Formula & Space group & System & Theory & Remark & Result \\
\hline
NiBiTe & P3m1 & P substituting for Bi, 1 in 9 & MVS & - & mean density of states in a window of roughly ±0.4 eV centred on E$_{F}$ 0.423 states/eV per atom \\
LiGaPb$_{2}$O$_{6}$ & #162 & - & GGA-PBEsol & - & enthalpy of formation -1.18 eV/atom \\
SnSi4C3Ge2 & Imm2 & - & optB88-vdW & doubtful: it includes the strain energy of another functional's geometry & enthalpy of formation 0.26 eV/atom \\
CoCu$_{6}$ & #166 & - & rMS-RPBEl & - & mean density of states in a window of roughly ±0.4 eV centred on E$_{F}$ 0.401 states/eV per atom; spin polarisation in the vicinity of the Fermi level -25.62 %; largest on-site spin moment 1.790 μ_B \\
LiScPdSn(110) & #216 & film 4.6 angstroms in thickness & HSE & - & E$_{vac}$ − E$_{CBM}$ 2.65 eV \\
β-Al$_{2}$TiO$_{5}$ & #63 & nickel incorporated on the aluminum sublattice, with 25% nickel & r2SCAN+rVV10 & - & net spin magnetisation per cell 1 μ_B; largest on-site spin moment 0.871 μ_B \\
CsRbMgI4 & I4mm, tetragonal & - & r²SCAN & - & volume 45.4 A^3/atom \\
PtAuAg2 & R-3m & (11-20) surface, 8.4 Å film & GGA-PBEsol & doubtful & mean density of states in a window of roughly ±0.2 eV centred on E$_{F}$ 0.590 states/eV per atom \\
Cu$_{2}$GeSSe$_{2}$(100) & #36 & film 17.3 angstroms in thickness & HSE & - & theoretical minimum direct band gap 1.364 eV \\
SrAg$_{2}$TeS & #63 & - & r2SCAN+D3(BJ) & doubtful: it includes the strain energy of another functional's geometry & enthalpy of formation -0.88 eV/atom \\
MgSbSe$_{2}$I & #12 & - & MACE-MPA-0 (machine-learned potential) & - & enthalpy of formation -0.75 eV/atom \\
Nb$_{8}$Mo & #139 & - & GGA-PBEsol & - & mean density of states in a window of roughly ±0.2 eV centred on E$_{F}$ 1.307 states/eV per atom; polycrystalline shear modulus in the Voigt-Reuss-Hill approximation 24.46 GPa; Hill Young's modulus E$_{H}$ 70.36 GPa; single-crystal elastic constant C11 273.8 GPa; single-crystal elastic constant C12 143.5 GPa; single-crystal elastic constant C13 150.2 GPa \\
LaV$_{6}$Sn$_{6}$(10$\bar{1}$1) & #191 & film 12.7 angstroms in thickness & r²SCAN & - & mean density of states in a window of roughly ±0.2 eV centred on E$_{F}$ 0.611 states/eV per atom \\
CdHg$_{2}$SeTe$_{2}$(010) & #36 & film 7.8 angstroms in thickness & r²SCAN & - & surface energy σ 0.17 J/m2 \\
D03 Mg3Y & Fm-3m & neutral Y vacancy, 32-atom cell & HSE03 & - & mean density of states in a window of roughly ±0.4 eV centred on E$_{F}$ 0.425 states/eV per atom \\
Ag$_{2}$HgGeS$_{3}$Te & #8 & chlorine incorporated on the tellurium sublattice, 1 out of 4 & MS1 & - & theoretical HOMO-LUMO energy gap ΔE$_{HL}$ 0.000 eV \\